Ba8Pd2Cu (space group C2/m); r2SCAN+rVV10; volume: 48 Å^3/atom
KHgBr (space group P4/nmm); r2SCAN+rVV10; volume: 34 Å^3/atom